Relaxed structures from a DFT study of these cases:
- solid Nb(C11H19N2)3Cl2 (C11H19N2 has SMILES CC(C)(C)c1cc(C(C)(C)C)[n-]n1); molecular crystal
- gaseous Nb(C11H19N2)3Cl2 (C11H19N2 has SMILES CC(C)(C)c1cc(C(C)(C)C)[n-]n1)

They can include metastable forms, forms that only their symmetry keeps from distorting, and reference structures, such as a clean host or a free molecule. Many lattices were held, and may come from another functional.

The crystal (Nb(C11H19N2)3Cl2), relaxed in rev-vdW-DF2 with the lattice free:
{"group": "P2_1/c", "cell": {"a": 10.071, "b": 37.694, "c": 9.689, "beta": 92.35}, "sites": [["C", "4e", 0.0095, 0.0538, 0.3903], ["C", "4e", 0.018, 0.1161, 0.9359], ["C", "4e", 0.0251, 0.0513, 0.8816], ["C", "4e", 0.0275, 0.2121, 0.1822], ["C", "4e", 0.0454, 0.145, 0.0239], ["C", "4e", 0.0626, 0.6177, 0.1139], ["C", "4e", 0.0676, 0.6672, 0.4831], ["C", "4e", 0.0891, 0.703, 0.4183], ["C", "4e", 0.0956, 0.7311, 0.5342], ["C", "4e", 0.1061, 0.0858, 0.8956], ["C", "4e", 0.1111, 0.5792, 0.1135], ["C", "4e", 0.1641, 0.095, 0.755], ["C", "4e", 0.1931, 0.5718, 0.9897], ["C", "4e", 0.1968, 0.5719, 0.2464], ["C", "4e", 0.219, 0.703, 0.3402], ["C", "4e", 0.2195, 0.0811, 0.0051], ["C", "4e", 0.25, 0.5392, 0.9519], ["C", "4e", 0.2828, 0.2334, 0.8424], ["C", "4e", 0.2921, 0.1558, 0.3563], ["C", "4e", 0.3182, 0.5451, 0.8311], ["C", "4e", 0.3349, 0.5179, 0.5981], ["C", "4e", 0.3746, 0.1832, 0.6347], ["C", "4e", 0.397, 0.0172, 0.3095], ["C", "4e", 0.3974, 0.52, 0.7458], ["C", "4e", 0.4034, 0.1, 0.4403], ["C", "4e", 0.4098, 0.1944, 0.0098], ["C", "4e", 0.4174, 0.2156, 0.8745], ["C", "4e", 0.4188, 0.1403, 0.4252], ["C", "4e", 0.4444, 0.1571, 0.5647], ["C", "4e", 0.4486, 0.1904, 0.7588], ["C", "4e", 0.4583, 0.0334, 0.757], ["C", "4e", 0.4618, 0.6483, 0.1643], ["C", "4e", 0.4734, 0.7441, 0.6113], ["Cl", "4e", 0.16, 0.6773, 0.8565], ["Cl", "4e", 0.4139, 0.6104, 0.5432], ["H", "4e", 0.0006, 0.6238, 0.0207], ["H", "4e", 0.001, 0.2328, 0.9172], ["H", "4e", 0.0039, 0.6223, 0.2057], ["H", "4e", 0.014, 0.2391, 0.2221], ["H", "4e", 0.0187, 0.5441, 0.5197], ["H", "4e", 0.0218, 0.5258, 0.1128], ["H", "4e", 0.0336, 0.1937, 0.2709], ["H", "4e", 0.0563, 0.5538, 0.6972], ["H", "4e", 0.0698, 0.0588, 0.2998], ["H", "4e", 0.0731, 0.0579, 0.4843], ["H", "4e", 0.0834, 0.1002, 0.6773], ["H", "4e", 0.0903, 0.0293, 0.851], ["H", "4e", 0.1196, 0.7427, 0.9917], ["H", "4e", 0.1227, 0.2113, 0.1301], ["H", "4e", 0.1362, 0.1496, 0.0854], ["H", "4e", 0.1388, 0.5774, 0.3381], ["H", "4e", 0.1462, 0.6364, 0.1168], ["H", "4e", 0.1703, 0.7241, 0.6157], ["H", "4e", 0.1803, 0.0763, 0.1081], ["H", "4e", 0.2024, 0.2136, 0.8303], ["H", "4e", 0.2047, 0.1511, 0.4185], ["H", "4e", 0.212, 0.6849, 0.2511], ["H", "4e", 0.2251, 0.0729, 0.7191], ["H", "4e", 0.2274, 0.1189, 0.763], ["H", "4e", 0.2301, 0.5441, 0.2514], ["H", "4e", 0.2322, 0.5078, 0.5999], ["H", "4e", 0.2393, 0.73, 0.302], ["H", "4e", 0.2422, 0.5141, 0.0068], ["H", "4e", 0.2584, 0.2487, 0.4278], ["H", "4e", 0.2739, 0.143, 0.2551], ["H", "4e", 0.2807, 0.1953, 0.6011], ["H", "4e", 0.2816, 0.0583, 0.9787], ["H", "4e", 0.2841, 0.2493, 0.7472], ["H", "4e", 0.285, 0.1046, 0.011], ["H", "4e", 0.2854, 0.5891, 0.2526], ["H", "4e", 0.2953, 0.0278, 0.3145], ["H", "4e", 0.3015, 0.1846, 0.339], ["H", "4e", 0.3033, 0.6945, 0.4079], ["H", "4e", 0.3189, 0.0933, 0.5042], ["H", "4e", 0.328, 0.175, 0.0018], ["H", "4e", 0.3335, 0.544, 0.5474], ["H", "4e", 0.3696, 0.6377, 0.1151], ["H", "4e", 0.3756, 0.732, 0.5889], ["H", "4e", 0.3856, 0.0882, 0.3373], ["H", "4e", 0.3916, 0.2125, 0.0964], ["H", "4e", 0.3929, 0.0006, 0.0365], ["H", "4e", 0.3975, 0.0147, 0.815], ["H", "4e", 0.4144, 0.0355, 0.651], ["H", "4e", 0.4436, 0.0175, 0.4145], ["H", "4e", 0.449, 0.6771, 0.1776], ["H", "4e", 0.454, 0.0597, 0.8059], ["H", "4e", 0.4543, 0.0353, 0.2453], ["H", "4e", 0.4675, 0.7406, 0.2077], ["H", "4e", 0.4762, 0.6361, 0.2673], ["H", "4e", 0.4939, 0.0879, 0.4879], ["H", "4e", 0.4943, 0.7374, 0.0267], ["H", "4e", 0.4981, 0.6796, 0.4667], ["N", "4e", 0.1062, 0.6207, 0.6188], ["N", "4e", 0.1577, 0.6516, 0.5686], ["N", "4e", 0.2272, 0.596, 0.8944], ["N", "4e", 0.3024, 0.5799, 0.7999], ["N", "4e", 0.4429, 0.6697, 0.7397], ["N", "4e", 0.4471, 0.6489, 0.8557], ["Nb", "4e", 0.2828, 0.6325, 0.7332]]}

A free molecule (33 C, 2 Cl, 57 H, 6 N and 1 Nb atoms), relaxed in rev-vdW-DF2:
99
pbc="F F F"
H -3.863 -2.751 0.126
H 3.265 -1.287 -4.042
H 0.041 3.649 3.921
H -4.792 1.763 -1.572
H -3.169 1.798 -0.828
H -4.559 1.138 0.084
H -3.938 0.512 -3.557
H -3.073 -1.038 -3.368
H -2.278 0.493 -2.897
H -5.854 -0.436 -2.213
H -5.599 -1.078 -0.572
H -4.987 -1.975 -1.993
H 0.767 -3.364 1.378
H 0.258 -4.245 2.844
H 0.166 -2.464 2.774
H -2.159 -4.402 3.501
H -3.431 -3.665 2.492
H -2.332 -2.627 3.436
H -1.298 -5.686 1.497
H -0.85 -4.832 -0.005
H -2.563 -4.956 0.473
H -1.025 -3.834 -3.223
H -0.92 -2.145 -3.797
H -0.998 -2.491 -2.052
H 2.557 -3.571 -4.31
H 1.192 -2.77 -5.138
H 1.021 -4.439 -4.534
H 1.03 -3.533 -0.868
H 2.468 -3.998 -1.808
H 0.94 -4.904 -2.016
H 3.834 3.474 -3.233
H 2.665 2.472 -4.142
H 2.313 2.927 -2.462
H 5.427 0.038 -3.394
H 5.642 1.756 -3.812
H 4.444 0.778 -4.691
H 5.243 2.461 -1.402
H 5.075 0.732 -0.973
H 3.792 1.879 -0.542
H -1.556 2.616 5.367
H -3.173 1.885 5.266
H -2.735 3.223 4.171
H -3.832 0.427 3.345
H -2.698 0.101 2.009
H -3.418 1.721 2.184
H -0.907 -0.683 3.674
H -2.09 -0.421 4.992
H -0.474 0.342 5.064
H 3.136 5.022 0.159
H 1.349 4.964 0.08
H 2.3 3.525 -0.334
H 3.501 2.906 3.245
H 4.386 3.806 1.979
H 3.59 2.248 1.598
H 2.93 5.856 2.542
H 2.086 4.901 3.781
H 1.152 5.731 2.504
Cl -0.519 2.11 -1.512
Cl 2.063 -0.674 1.266
C -2.981 -2.118 0.094
C 2.65 -0.935 -3.22
C 0.1 2.968 3.078
C -2.843 -0.917 -0.615
C -1.759 -2.354 0.762
C 1.534 -1.582 -2.672
C 2.824 0.267 -2.496
C -0.741 1.877 2.821
C 1.039 3.018 2.022
N -1.587 -0.471 -0.368
N -0.938 -1.328 0.454
N 1.064 -0.791 -1.684
N 1.855 0.317 -1.573
N -0.328 1.323 1.661
N 0.752 2.013 1.187
C -4.098 1.216 -0.913
C -3.236 -0.047 -2.917
C -5.14 -0.97 -1.568
C 0.029 -3.387 2.193
C -2.393 -3.551 2.842
C -1.538 -4.824 0.854
C -0.592 -2.843 -3.011
C 1.462 -3.454 -4.318
C 1.372 -3.903 -1.846
C 3.119 2.639 -3.152
C 4.897 0.953 -3.703
C 4.53 1.626 -1.314
C -2.355 2.318 4.67
C -3.018 0.858 2.739
C -1.297 0.055 4.391
C 2.252 4.39 0.341
C 3.502 3.178 2.177
C 2.08 5.178 2.715
C -3.823 -0.184 -1.498
C -1.402 -3.515 1.659
C 0.941 -2.937 -2.97
C 3.843 1.366 -2.666
C -1.856 1.287 3.648
C 2.212 3.944 1.811
Nb 0.326 0.341 -0.077

A free molecule (33 C, 2 Cl, 57 H, 6 N and 1 Nb atoms), relaxed in rev-vdW-DF2:
99
pbc="F F F"
H -0.081 -0.253 -4.775
H 3.311 3.798 1.784
H -3.242 -3.582 2.287
H -2.932 2.355 -5.04
H -2.417 0.657 -5.187
H -1.207 1.971 -5.26
H -4.099 1.893 -2.835
H -3.225 1.06 -1.519
H -3.65 0.178 -3.019
H -2.398 3.702 -2.964
H -0.665 3.329 -3.173
H -1.482 2.959 -1.623
H 1.432 -3.117 -1.349
H 2.304 -3.999 -2.635
H 0.564 -3.648 -2.823
H 2.242 -1.207 -5.167
H 1.033 -2.518 -5.06
H 2.765 -2.881 -4.858
H 3.546 -0.503 -3.105
H 4.004 -2.19 -2.755
H 3.174 -1.22 -1.507
H 3.723 0.741 3.91
H 2.18 -0.126 3.791
H 2.675 0.6 5.351
H 2.325 4.201 4.194
H 3.822 3.229 4.094
H 2.812 3.16 5.556
H -0.068 1.304 4.012
H 0.065 3.061 4.221
H 0.567 1.964 5.543
H 2.636 2.835 -3.228
H 2.925 1.427 -2.169
H 1.283 2.089 -2.341
H 4.734 2.77 -0.94
H 4.347 4.38 -0.275
H 4.402 4.139 -2.036
H 2.029 5.084 -2.236
H 1.987 5.307 -0.464
H 0.707 4.366 -1.271
H -3.677 -2.771 4.539
H -2.617 -2.55 5.951
H -2.175 -3.73 4.691
H -0.376 -1.366 5.735
H 0.206 -0.873 4.122
H 0.083 -2.597 4.521
H -2.051 0.53 3.827
H -2.492 -0.026 5.472
H -3.588 -0.316 4.089
H -2.094 -5.288 -1.616
H -1.992 -5.323 0.167
H -0.741 -4.475 -0.777
H -2.994 -1.643 -1.906
H -2.738 -3.156 -2.82
H -1.357 -2.323 -2.062
H -4.346 -4.377 0.336
H -4.461 -4.324 -1.437
H -4.758 -2.846 -0.481
Cl -1.776 1.599 0.901
Cl 1.808 -1.498 1.005
C -0.062 -0.196 -3.692
C 2.613 3.015 1.502
C -2.556 -2.835 1.9
C -0.897 0.6 -2.883
C 0.8 -0.904 -2.832
C 1.917 2.159 2.379
C 2.232 2.663 0.199
C -1.832 -1.891 2.658
C -2.219 -2.623 0.554
N -0.532 0.361 -1.604
N 0.478 -0.53 -1.574
N 1.158 1.349 1.626
N 1.352 1.645 0.303
N -1.1 -1.167 1.797
N -1.338 -1.601 0.521
C -2.139 1.64 -4.774
C -3.319 1.146 -2.612
C -1.605 2.979 -2.716
C 1.518 -3.252 -2.438
C 1.98 -2.139 -4.643
C 3.232 -1.422 -2.587
C 2.678 0.736 4.257
C 2.783 3.235 4.458
C 0.55 2.098 4.449
C 2.347 2.356 -2.279
C 4.114 3.669 -1.083
C 1.783 4.595 -1.279
C -2.625 -2.74 4.866
C -0.396 -1.615 4.662
C -2.531 -0.277 4.399
C -1.817 -4.701 -0.725
C -2.418 -2.579 -1.937
C -4.142 -3.756 -0.549
C -1.985 1.582 -3.248
C 1.877 -1.92 -3.128
C 1.979 2.06 3.883
C 2.619 3.308 -1.11
C -1.844 -1.634 4.144
C -2.649 -3.402 -0.665
Nb 0.007 0.022 0.416
